First-principles data

crystal, space group, method, result
RbAuHfTe3, P21/m, r2SCAN+rVV10, Rb 4p electron count per atom (filled states) 6.0; occupied Rb 4p band center relative to the valence band maximum -12.01 eV; Au 5d electron count per atom (filled states) 9.7; occupied Au 5d band center relative to the valence band maximum -4.71 eV; Hf 5d electron count per atom (filled states) 2.8; Te 5s electron count per atom (filled states) 1.8
Zn2AsCl, I-42d, r²SCAN, unsigned quadrupole coupling constant (QCC) of As 1.92 MHz; frequency of the uppermost As NQR line 0.958 MHz; Vzz(Cl) 0.87 ×10²¹ V/m²; η of the EFG at Cl 0.00; unsigned quadrupole coupling constant (QCC) of Cl 1.72 MHz; frequency of the uppermost Cl NQR line 0.861 MHz
Mg8NiZn2, C2/m, r²SCAN, "hyperbolic bandwidth 0.00 eV; mean ε2 over 800–2500 nm (interband only, no Drude term) 44"
PtAgCs₂O₄, Amm2, r²SCAN, calculated minimum vertical gap between the valence and conduction bands 0.25 eV; calculated Eg (with SOC) 0.17 eV
Sc6MnSb2, P-62m, r²SCAN, intensity reflection coefficient at 450 nm 35 %; intensity reflection coefficient at 550 nm 41 %; intensity reflection coefficient at 633 nm 46 %; intensity reflection coefficient at 650 nm 46 %
Sn₃Mg₂O₈, C2/m, HSE, calculated minimum vertical gap between the valence and conduction bands 4.37 eV; calculated Eg (with SOC) 4.17 eV; calculated Eg^dir (with SOC) 4.37 eV
Al₃FeZr₃Ge₂, P6̄2m, r²SCAN, Fe–Al nearest-neighbor distance 2.51 angstrom; Al–Ge nearest-neighbor distance 2.64 angstrom; Zr–Fe nearest-neighbor distance 2.65 angstrom
FeCoYb₂O₆, C2/m, r2SCAN+U shifted to the HSE06 gap, 589 nm refractive index for polarization 7° off the c-axis 2.25; nb(589 nm) 2.28; refractive index nearly perpendicular to (100) at a wavelength of 589 nm 2.33
Al₃Ga₄Ba, P4/mmm, r²SCAN, Ba 5d partial density of states at the Fermi level per eV per Ba atom 0.18; Ga 4s partial density of states at the Fermi level per eV per Ga atom 0.065; Ga 4p partial density of states at the Fermi level per eV per Ga atom 0.21; Al 3p partial density of states at the Fermi level per eV per Al atom 0.18
RbGe₃P₃, Pmc2₁, r2SCAN+rVV10, n-type DOS effective mass 0.50 mₑ; conduction band effective density of states Nc at 300 K 9e+18 cm^-3; splitting between the lowest and second-lowest conduction bands 0.77 eV; hole effective mass 1.0 mₑ; density-of-states mass md* for holes 2.0 mₑ; 300 K effective density of valence-band states NV 6.9e+19 cm^-3
RbCuS₂O₈, P1̄, r²SCAN, E_form -1.41 eV atom⁻¹
Al₂Au₂CaSr, P3̄m1, r²SCAN, Sr 4d partial density of states at the Fermi level per eV per Sr atom 0.45; Ca 3d partial density of states at the Fermi level per eV per Ca atom 0.40; Au 5d partial density of states at the Fermi level per eV per Au atom 0.086; Al 3p partial density of states at the Fermi level per eV per Al atom 0.91
VSi₂O₆, Pbca, r2SCAN+U, Vzz(V) 9.66 ×10²¹ V/m²; η of the EFG at V 0.38; unsigned quadrupole coupling constant (QCC) of V 12.1 MHz; frequency of the uppermost V NQR line 2.56 MHz
Rh₂MnZr₃, P4/mmm, r²SCAN, Zr 4d electron count per atom (filled states) 3.0; DOS-weighted average of E − EF over occupied Zr 4d states -2.57 eV; Mn 3d electron count per atom (filled states) 5.7; DOS-weighted average of E − EF over occupied Mn 3d states -2.57 eV; Rh 4d electron count per atom (filled states) 8.3; DOS-weighted average of E − EF over occupied Rh 4d states -3.22 eV
MnBaRbO₄, Pnma, r2SCAN+U, Vzz(Rb) 2.46 ×10²¹ V/m²; η of the EFG at Rb 0.39; unsigned quadrupole coupling constant (QCC) of Rb 7.93 MHz; frequency of the uppermost Rb NQR line 4.07 MHz; Vzz(Ba) -10.6 ×10²¹ V/m²; η of the EFG at Ba 0.65
La3Ni7Al2, R-3m, r²SCAN, unscreened free-electron (Drude) plasma energy 2.81 eV; lowest principal unscreened plasma frequency 2.43 eV; lowest-energy plasmon 12.58 eV; plasmonic quality factor −ε1/ε2 at 633 nm 0.14; opaque-surface solar absorptance α_sol 39 %; visible light transmission (VLT) through a 10 nm film 23 %